Calculations on the AlN(10-10) surface bearing one NH2 per topmost Al and one H per topmost N plus adsorbed atomic chlorine (coverage 1.08 per nm²) with r2SCAN+rVV10 yield a length of the shortest N-H···Cl H-bond, measured from the surface H atom to the acceptor of 2.18 Å.
With r2SCAN + dilute-defect thermodynamics, we obtain for Pt2Si (diplatinum silicide) in I4/mmm (0.2 at.% excess Si) (remark: this method missed its lab check on diffusion in compounds) an effective diffusion activation energy, Pt vacancy mechanism, c direction, 300 °C, including vacancy formation and migration of 2.07 eV and an effective diffusion activation energy, interstitial Pt, c direction, 300 °C, including formation and migration contributions of 4.79 eV.
Calculations on the H interstitial in monoclinic zirconium(IV) oxide (net spin 1 μB at charge 0 and 0 μB at charge -1, in a metastable form at charge 0) with HISS (remark: one charge is never the lowest (negative U); one vibration describes it poorly; the host also self-traps holes; such values missed their lab check) yield a FWHM at 0 K of the luminescence from hole capture by a centre of charge -1 of 0.63 eV.
With r2SCAN, we obtain for near-interface trivalent silicon (two N back bonds, one O back bond), Si2N2O on Si(001) (3.5 Å into the amorphous Si2N2O from interface 1, total charge 0, reaction: Si• + HCl → Si-Cl + H) (remark: one path at one site in one model; an end point may not be fully relaxed; the path dips below its start; the products have a lower arrangement; not checked against measurements) a ΔE = E_final − E_initial of 0.10 eV.
With r2SCAN on r2SCAN+rVV10 geometries, we obtain for substitutional Sr on the Hf site with a paired O vacancy at the 180° domain boundary on the (010) plane in polar Pca2₁ HfO2 (with the tetragonal pattern kept and the polar layers in register, charge 0, defect at (0, 0, 0) and (0.25, -0.25, 0.25) of the non-polar parent's cell, 3-fold O site, one defect per 53 Å² of wall) (remark: not checked against measurements; the defect partly reverses its neighbours; the defect changes its form as the wall passes) an absolute value of the defect energy difference between the two domains of 0.929 eV.
With r2SCAN-D4//rev-vdW-DF2, we obtain for the sublimation 1/4 Rh4F20(s) → RhF5(g) (molecular crystal, space group P21/c, 2 formula units per primitive cell) (remark: the same calculation in rev-vdW-DF2 missed its lab check on differences between like compounds; a free molecule has an imaginary mode; a free molecule's electronic state is unsure) a static energy of sublimation ΔE_sub, phonons and molecular vibrations excluded of 169.3 kJ/mol and a heat of sublimation at 298 K of 163.1 kJ/mol.
Calculations on the reaction Ta(CH3O)N* → TaN* + CH3O* on N-terminated ε-TaN(10-11) with rev-vdW-DF2 (remark: this method puts whole depositions too far uphill) yield a ΔE_rxn (species adsorbed separately) of 0.09 eV.
Calculations on amorphous indium gallium zinc oxide (In:Ga:Zn = 2:2:1 in atomic ratio) with interstitial hydrogen (charge -1, as a hydroxyl whose O is bonded to Zn at 1.98 Å, In at 2.16 Å, with the next O 1.81 Å from H) with r2SCAN (remark: a learned potential made the glass; this method's wavenumbers just missed their lab check) yield a harmonic ν(O-H) of 3389 cm^-1, an interatomic distance of the O–H bond of 0.983 Å and a Q_B(H) of 0.61 e.